Computed values

compound & symmetry & system & method & strain at the best simple match to quartz(0001) [%] & smallest cell that fits quartz(0001) within 2% [Å²] \\
\hline
tetragonal NiTa4P & I422, No. 97 & substrate: quartz(0001) & DFT (r2SCAN) & 1.5 & 21 \\